Simulation summary

At the DFT-r2SCAN level, Fe2Pd6Cu (Fmmm) shows a bulk modulus of 176 GPa.
At the DFT-HSE06 level, Ti2Po3O10 (P-1) (remark: without LO-TO splitting) shows a highest phonon wavenumber at q = 0 (without LO–TO splitting) of 784 1/cm.
At the r²SCAN+U with the gap of HSE06, with independent particles level, Cu3Ti2Ta2O12 (Pn-3) (gap: HSE06, wavelength: 193, period: 100, width: 30, height: 200) shows a 193 nm refractive index (RI) of the film of 2.19 and an extinction coefficient k of the film at 193 nm of 1.16.
At the r²SCAN+rVV10 level, the (100) surface of In4As3Te (I-42m) shows an E_surf of 0.41 J m⁻².